Calculated properties

According to r²SCAN+U+rVV10, Cs<sub>3</sub>V<sub>2</sub>Cl<sub>9</sub> [P6<sub>3</sub>/mmc] (for T = 300 K) has a phononic part of the thermal conductivity of 0.60 W/(m K), a phonon thermal conductivity of the isotopically pure crystal of 0.60 W/(m K), a polycrystalline lattice thermal conductivity (100 nm grain size) of 0.50 W/(m K), a phonon thermal diffusivity of 0.43 mm²/s, a ρc_v of 1.38 MJ/(m³ K) and a heat-capacity-weighted anharmonic linewidth (% of frequency) of 5.1.
At the r²SCAN+U level, MgMnV(PO<sub>4</sub>)<sub>2</sub>F<sub>2</sub> [P-1] (for T = 300 K) shows a phononic part of the thermal conductivity of 5.7 W/(m K), a phonon thermal conductivity of the isotopically pure crystal of 5.8 W/(m K), a polycrystalline lattice thermal conductivity (100 nm grain size) of 4.6 W/(m K), a phonon thermal diffusivity of 2.4 mm²/s, a ρc_v of 2.40 MJ/(m³ K) and a heat-capacity-weighted anharmonic linewidth (% of frequency) of 2.2.
According to r²SCAN+U, CrTaO<sub>4</sub> [I4<sub>1</sub>md] (for T = 600 K) has an a-axis lattice thermal conductivity of 6.7 W/(m K), a κ<sub>lat</sub> (b axis) of 6.7 W/(m K) and a c-axis lattice thermal conductivity of 7.8 W/(m K).
According to r²SCAN, ordered Cu<sub>3</sub>Ta<sub>0.5</sub>Nb<sub>0.5</sub>Se<sub>4</sub> [F-43m] (for T = 600 K) has a phononic part of the thermal conductivity of 2.6 W/(m K), a phonon thermal conductivity of the isotopically pure crystal of 2.7 W/(m K), a polycrystalline lattice thermal conductivity (100 nm grain size) of 1.5 W/(m K), a phonon thermal diffusivity of 1.5 mm²/s, a ρc_v of 1.80 MJ/(m³ K) and a heat-capacity-weighted anharmonic linewidth (% of frequency) of 5.6.